Computed values

Within RPBE, a (100)-oriented film of gallium oxide (Ga₂O₃) (~12 Å thick, outermost Ga replaced by Al) is found to have an ionization energy of 6.7 eV.
Within PET-OMat-S+D3(BJ) (machine-learned potential), the (110) surface of CdSiBi2 (space group I-42d) (11.5 Å film) is found to have a surface energy of 0.4 J/m2.